amorphous In-Zn-O with In:Zn = 2:1, Zn atom (bonded to 5 O; 3.44 Å from the defect) at an O vacancy holding one H (charge -1; as H on metal; the missing O was bonded to 3 In and 1 Zn; nearest metals Zn at 1.8 Å, In at 1.8 Å, In at 2.2 Å, Zn at 2.9 Å and In at 3.2 Å) / r²SCAN (remark: not checked against measurements; a learned potential made the glass; it may ionize in a larger cell; metals trap two of the electrons, and in HSE06 such forms are almost never as stable as charge +1; without the cell's charged background, about 0.2 eV higher per unit of positive charge; with the core hole its sign may differ) / Zn 1s binding energy shift in the initial-state approximation, relative to the Zn mean in the pristine film 0.03 eV / initial-state contribution to the Zn 1s binding energy shift, referenced to the same atom with no defect present 0.25 eV
bare amorphous HfO2, ligand transfer O* + TiF4 → O-TiF3* + F*, which hands F to a top Hf atom (originally bonded to 5 O), 1.19 nm² cell / r2SCAN+rVV10 (remark: not checked against measurements; a higher saddle may lie on the way; one patch of a glass that a learned potential made) / energy of the transition state relative to the isolated reactants -2.40 eV / activation barrier in the reverse direction 0.03 eV